First-principles data

## LuScS2Br2, sheet
HSE06 results
remark: doubtful
ionization energy: 7.46 eV

## Li2NiO2 (lithium nickel oxide) [P-3m1], (0001) facet, 14.8 Å thick layer
r2SCAN results
ionization energy: 2.91 eV

## Zn4HgS2Te3 [Cm], (010) facet, 8.3 Å thick layer
vdW-DF3-opt1 results
ionization energy: 5.51 eV

## VNICl3, sheet
HSE06 results
ionization energy: 7.43 eV

## In5NP2As2 [Cm], (010) surface, 8.2 Å film
r2SCAN results
ionization energy: 5.31 eV

## Cs5H4Br [C2/m], (100) surface, 13.2 Å film
PBEsol results
ionization energy: 3.03 eV

## AgZnGaSe3 [Cm], (010) surface, 4.0 Å film
r2SCAN results
ionization energy: 5.76 eV

## Hg2SiS4 [I-42m], (101) facet, 15.1 Å thick layer
HSE06 results
ionization energy: 6.86 eV